With DFT (r2SCAN), we obtain for SnSi$_{7}$ [I$\bar{4}$2m] (remark: without LO-TO splitting) a top optical phonon of 506 cm⁻¹.
With vdW-DF-C09, we obtain for SrPbZrVO$_{6}$ [F$\bar{4}$3m] (at the lattice parameters of SrCaZrVO$_{6}$) a density of states within about 0.2 eV of the Fermi level of 0.321 states/eV per atom, a spin polarisation near the Fermi level of 86.91 % and a largest spin moment on one atom of 0.862 μB.
Calculations on Ru3Co2Al5 [R-3m] with PET-OMat-S (machine-learned potential) yield an elastic constant C44 of 98.01 GPa, a Poisson's ratio (Hill average) of 0.262, a longitudinal speed of sound in a polycrystal of 6.740 km/s, a transverse speed of sound in a polycrystal of 3.831 km/s and an elastic Debye temperature of 541.3 K.
Calculations on TaAgCu$_{4}$ [F$\bar{4}$3m] with DFT (r2SCAN) yield a bulk modulus of 181 GPa.
Calculations on Os$_{2}$Al$_{3}$Ga [C2] with TPSS yield an energy of formation of -0.48 eV per atom.
With DFT (PBEsol), we obtain for epsilon-Au$_{3}$In a density of states within about 0.2 eV of the Fermi level of 0.304 states/eV per atom.
Calculations on AlGa2 [I4/mmm] with hybrid DFT (HSE06) yield a volume of 17.6 Å³ per atom.
Calculations on C$_{6}$H$_{23}$N$_{3}$NiO$_{7}$S [P$\bar{1}$] with B3LYP yield a largest spin moment on one atom of 1.674 μB.
Calculations on VAg8 [I4/mmm] (spins ferromagnetic) with BEEF-vdW yield an energy of formation of 0.15 eV per atom.
Calculations on lanthanum oxytelluride [I4/mmm] with HISS yield a calculated band gap of 3.13 eV.
With DFT (r2SCAN), we obtain for a sheet of InSiTe3 an ionization potential of 5.51 eV.
Calculations on Ni$_{2}$BrCl$_{3}$ [P$\bar{1}$] (50% unlike-species pairs, P$\bar{1}$ ordering) with MS1 yield a mean electron mass of 1.25 electron masses.